r²SCAN+U run on calcite-type CrBO3 finished: mean Bader charge (Cr) = 1.95 e, mean Bader charge (B) = 2.42 e, mean Bader charge (O) = -1.46 e
DFT (r2SCAN) run on Ag2MgSnS4 (I-4) finished: electron mass (in the ab plane) = 0.23 m_e, electron mass (along c) = 0.21 m_e
r²SCAN+U run on EuVF6 (R-3) finished: states at the Fermi level per eV per atom of its element (Eu 5d) = 0.017, states at the Fermi level per eV per atom of its element (Eu 4f) = 2.79, states at the Fermi level per eV per atom of its element (V 3d) = 1.53, states at the Fermi level per eV per atom of its element (F 2p) = 0.083
DFT (r2SCAN) run on Cu7Zn2Al2 (Imm2) finished: permittivity at 633 nm (ε1) = -11, permittivity at 633 nm (ε2) = 16
r²SCAN+U run on ludwigite-type Ni2AlO2(BO3) finished: hole mass (along b) = 1.3 m_e, hole mass (along c) = 8.1 m_e
DFT (r2SCAN) run on TlBiPa2O8 (I-4) finished: hole mass (in the ab plane) = 0.65 m_e, hole mass (along c) = 26 m_e
r²SCAN+rVV10 run on Ca2AsBr (C2/c) finished: distance to the next valence band = 0.13 eV
r²SCAN+rVV10 shifted to the HSE06 gap run on Y2GeI2 (R-3m) finished: refractive index at long wavelengths = 3.25, electronic permittivity = 10.5, refractive index at 589 nm = 2.75, birefringence at long wavelengths = 0.688, birefringence at 589 nm = 0.635, onset of direct absorption at 1 per μm = 1.02 eV
DFT (r2SCAN) run on NiSbF (Pmmn) finished: interband ε2 (0.5 eV) = 34, interband ε2 (0.75 eV) = 25, interband ε2 (1 eV) = 18, interband ε2 (1.25 eV) = 16, interband ε2 (1.5 eV) = 16, interband ε2 (2 eV) = 14
r²SCAN+rVV10 shifted to the HSE06 gap run on ordered BaTe0.5Se2.5 (Cm) finished: refractive index at long wavelengths = 3.44, electronic permittivity = 11.8, refractive index at 589 nm = 2.95, birefringence at long wavelengths = 1.740, birefringence at 589 nm = 0.968, onset of direct absorption at 1 per μm = 1.07 eV
r²SCAN+U run on CaFeV(P2O7)2 (P1) finished: electron density of states mass = 16 m_e, effective density of conduction states at 300 K = 1.6e+21 per cm³, distance to the next conduction band of its spin = 0.01 eV, distance to the conduction bottom of the other spin = 1.95 eV, hole mass = 21 m_e, hole density of states mass = 9.3 m_e
DFT (r2SCAN) run on Hf4RhPd3 (Pm) finished: elastic constant (C46) = 0.5 GPa
r²SCAN+rVV10 run on Ca2LaCuSe4 (Cmcm) finished: volume = 24.5 Å³ per atom
r²SCAN+U run on Ba5Ti4TaO15 (Cmmm) finished: field gradient Vzz (Ta) = 13.9 ×10²¹ V/m², field gradient's asymmetry (Ta) = 0.02, quadrupole coupling size (Ta) = 1066 MHz, highest NQR line (Ta) = 228 MHz
DFT (r2SCAN) run on Nb5VW4 (P4/mmm) finished: states at the Fermi level per eV per atom of its element (Nb 4d) = 0.61, states at the Fermi level per eV per atom of its element (V 3d) = 1.22, states at the Fermi level per eV per atom of its element (W 5d) = 0.58
r²SCAN+rVV10 run on Mg(BF4)3 (P63/m) finished: nearest neighbours (B–F) = 1.38 Å, nearest neighbours (Mg–F) = 2.02 Å
DFT (r2SCAN) run on Hf2PTe (P63/mmc) finished: calculated band gap with spin-orbit coupling = 0.00 eV
DFT (r2SCAN) run on Ca5MgS6 (C2/m) finished: nearest neighbours (Mg–S) = 2.71 Å, nearest neighbours (Ca–S) = 2.80 Å
r²SCAN+U run on FeSbO2F2 (C2/c) finished: electrons per atom (filled shells, Fe 3d) = 5.6, band centre from the valence band top (filled shells, Fe 3d) = -6.88 eV, electrons per atom (filled shells, Sb 5s) = 1.6, band centre from the valence band top (filled shells, Sb 5s) = -6.03 eV, electrons per atom (filled shells, Sb 5p) = 1.5, band centre from the valence band top (filled shells, Sb 5p) = -3.60 eV
DFT (r2SCAN) run on Y3ThRu4 (R-3m) finished: mean Bader charge (Y) = 1.55 e, mean Bader charge (Th) = 1.23 e, mean Bader charge (Ru) = -1.47 e
DFT (r2SCAN) run on Pd6Zn2As (P42/mnm) finished: plasma frequency = 4.43 eV, rms Fermi velocity = 5.34 ×10⁵ m/s, resistivity times mean free path = 14.9 ×10⁻¹⁶ Ω m², lowest plasma frequency = 4.29 eV, highest plasma frequency = 4.50 eV, resistivity times mean free path along best axis = 14.9 ×10⁻¹⁶ Ω m²
r²SCAN+rVV10 run on AgBi3Se5 (C2/m) finished: nearest neighbours (Ag–Se) = 2.65 Å, nearest neighbours (Bi–Se) = 2.73 Å
DFT (r2SCAN) run on Dy3Si3O10F (P21/c) finished: nearest neighbours (Si–O) = 1.61 Å, nearest neighbours (Dy–O) = 2.22 Å, nearest neighbours (Dy–F) = 2.23 Å
DFT (r2SCAN) run on KSmP2S6 (P21) finished: field gradient Vzz (K) = 0.54 ×10²¹ V/m², field gradient's asymmetry (K) = 0.67, quadrupole coupling size (K) = 0.786 MHz, highest NQR line (K) = 0.421 MHz